First-principles data

r2SCAN predicts that rhombohedral LaGaO3 (R-3c) (+2.4% biaxial strain in the (0001) plane) has a total energy per atom referenced to zero strain of 16.02 meV atom⁻¹ and an avg. in-plane stress (+ = tension) of 8.802 GPa.

PBEsol gives Mg2GeO4 (Imma) (+1% uniaxial strain along [001]) a total energy per atom referenced to zero strain of 0.565 meV atom⁻¹ and a uniaxial stress (+ tensile, − compressive) of 1.749 GPa.

PBEsol predicts that hexagonal Mg3BN3 (+1.5% biaxial strain in the (0001) plane) has a total energy per atom referenced to zero strain of 3.512 meV atom⁻¹ and an avg. in-plane stress (+ = tension) of 3.058 GPa.

r2SCAN predicts that ZnCd3Te3S (Pmm2) (+2% uniaxial strain along [001], other dimensions held) has a total energy per atom referenced to zero strain of 2.167 meV atom⁻¹ and a uniaxial stress (+ tensile, − compressive) of 1.123 GPa.

N12 predicts that Ga5PAs3Sb (R3m) (+2.25% uniaxial strain along [11-20]) has a total energy per atom referenced to zero strain of 3.234 meV atom⁻¹ and a uniaxial stress (+ tensile, − compressive) of 2.167 GPa.

Tersoff (force field) predicts that ordered Ge0.625Si0.375 (R3m) (+1.2% uniaxial strain along [11-20]) has a total energy per atom referenced to zero strain of 1.403 meV atom⁻¹ and a uniaxial stress (+ tensile, − compressive) of 1.739 GPa.

optB86b-vdW gives the strontium copper oxide SrCu2O2 (I41/amd) (+2% uniaxial strain along [001], other dimensions held) a total energy per atom referenced to zero strain of 3.335 meV atom⁻¹ and a uniaxial stress (+ tensile, − compressive) of 3.774 GPa.

PBEsol gives SnGe4Se4Te (R3m) (+1.5% biaxial strain in the (0001) plane) a total energy per atom referenced to zero strain of 3.157 meV atom⁻¹ and an avg. in-plane stress (+ = tension) of 1.415 GPa.

r2SCAN predicts that double perovskite WCa3O6 (+2.25% shear strain between [100] and [010]) has a total energy per atom referenced to zero strain of 1.477 meV atom⁻¹ and a shear stress of 1.637 GPa.

PET-OMAD-S+D3(BJ) (machine-learned potential) predicts that rhombohedral NbKO3 (R3m) (+1.5% uniaxial strain along [1-100]) has a total energy per atom referenced to zero strain of 1.263 meV atom⁻¹ and a uniaxial stress (+ tensile, − compressive) of 2.100 GPa.

SOGGA gives the mercury telluride HgTe (F-43m) (+1.2% biaxial strain in the (001) plane) a total energy per atom referenced to zero strain of 1.062 meV atom⁻¹ and an avg. in-plane stress (+ = tension) of 0.434 GPa.

SCAN predicts that hexagonal diamond Si (-2% biaxial strain in the (11-20) plane) has a total energy per atom referenced to zero strain of 12.00 meV atom⁻¹ and an avg. in-plane stress (+ = tension) of -4.863 GPa.

MEAM (force field) gives the aluminum nitride AlN (P42/mnm) (+3% uniaxial strain along [110], other dimensions held) (remark: doubtful: it relaxed to a cell whose proportions differ from the given one's by over 8%) a total energy per atom referenced to zero strain of 8.330 meV atom⁻¹ and a uniaxial stress (+ tensile, − compressive) of 8.004 GPa.

PET-OMat-S (machine-learned potential) predicts that Hf2CN4 (P-3m1) (+2% uniaxial strain along [0001], other dimensions held) has a total energy per atom referenced to zero strain of 4.909 meV atom⁻¹ and a uniaxial stress (+ tensile, − compressive) of 6.191 GPa.

GFN1-xTB (tight binding) gives NaCl-type GaN (-3% biaxial strain in the (111) plane, other dimensions held) a total energy per atom referenced to zero strain of 18.91 meV atom⁻¹ and an avg. in-plane stress (+ = tension) of -9.874 GPa.

PET-OMat-S (machine-learned potential) gives the tungsten telluride W3Te4 (P63/m) (-3% uniaxial strain along [1-100]) a total energy per atom referenced to zero strain of 7.441 meV atom⁻¹ and a uniaxial stress (+ tensile, − compressive) of -3.178 GPa.

optB88-vdW gives rhombohedral Al4C3 (R-3m) (-3% uniaxial strain along [1-100]) a total energy per atom referenced to zero strain of 9.647 meV atom⁻¹ and a uniaxial stress (+ tensile, − compressive) of -8.934 GPa.

GFN1-xTB (tight binding) predicts that Al2Ga2PAs3 (Fmm2) (+0.75% biaxial strain in the (001) plane) has a total energy per atom referenced to zero strain of 0.695 meV atom⁻¹ and an avg. in-plane stress (+ = tension) of 0.648 GPa.

r2SCAN predicts that Zn3CdS3Te (Cm) (+1.5% uniaxial strain along [100]) has a total energy per atom referenced to zero strain of 1.107 meV atom⁻¹ and a uniaxial stress (+ tensile, − compressive) of 1.034 GPa.

r2SCAN+D3(BJ) gives Mg2H2O3 (P-3m1) (-3% uniaxial strain along [11-20]) a total energy per atom referenced to zero strain of 5.112 meV atom⁻¹ and a uniaxial stress (+ tensile, − compressive) of -6.730 GPa.

MACE-MPA-0+D3(BJ) (machine-learned potential) gives BSe (R-3m) (+2% biaxial strain in the (0001) plane, other dimensions held) (remark: doubtful: it relaxed to a cell whose proportions differ from the given one's by over 8%) a total energy per atom referenced to zero strain of 9.280 meV atom⁻¹ and an avg. in-plane stress (+ = tension) of 3.793 GPa.

r2SCAN+D3(BJ)-ATM predicts that the cadmium zinc indium oxide CdZn2In2O6 (R3m) (+3% biaxial strain in the (11-20) plane) has a total energy per atom referenced to zero strain of 13.52 meV atom⁻¹ and an avg. in-plane stress (+ = tension) of 5.466 GPa.

PET-OMat-S (machine-learned potential) predicts that the cesium potassium sodium antimonide CsKNaSb (P-3m1) (-1.5% uniaxial strain along [11-20]) has a total energy per atom referenced to zero strain of 0.597 meV atom⁻¹ and a uniaxial stress (+ tensile, − compressive) of -0.301 GPa.

r2SCAN+SOC predicts that RbCsTeF6 (P3) (-0.5% biaxial strain in the (0001) plane) has a total energy per atom referenced to zero strain of 0.125 meV atom⁻¹ and an avg. in-plane stress (+ = tension) of -0.214 GPa.